DFT results

Bi4Al2S9 (space group P-3c1)
functional: r²SCAN's bands fitted to HSE06's (with spin-orbit coupling)
bandgap of the input band structure (HSE06 with SOC): 0.92 eV

monticellite (CaMgSiO4) (space group Pnma)
functional: r²SCAN's bands fitted to HSE06's (with spin-orbit coupling)
bandgap of the input band structure (HSE06 with SOC): 6.55 eV